amorphous phase of LaAlO3, one He atom by transition-state theory on rev-vdW-DF2 on r2SCAN+rVV10 geometries (remark: not checked against measurements; a learned potential made the glass; uncertain by an order of magnitude or more; a real film may be far more permeable; in some cells the top is approximate, as no saddle converged) → dilute-gas permeability at 25 °C (log10 of the value in mol/(m s Pa), median of 5 cells) -34.5, dilute-gas permeability at 200 °C (log10 of the value in mol/(m s Pa), median of 5 cells) -26.7, dilute-gas permeability at 400 °C (log10 of the value in mol/(m s Pa), median of 5 cells) -22.7
MFM capacitor at V = 0 (film: Pca21 Hf0.5Zr0.5O2 (001), both electrodes: RuO2 (100) with O termination), 8 cation planes thick, ordered alloy, rutile RuO2 strained to fit the film, abrupt single-domain model, polarization counted from cubic fluorite, with 1 O added for each outermost cation at its top interface by TASK on r2SCAN+rVV10 geometries (remark: not checked against measurements; carriers spilled into the film in r2SCAN+rVV10, so barriers and fields reflect a pinned band edge, not the interface; sensitive to spin) → difference in average electron barrier height of the two interfaces (polarization up minus down) 1.58 eV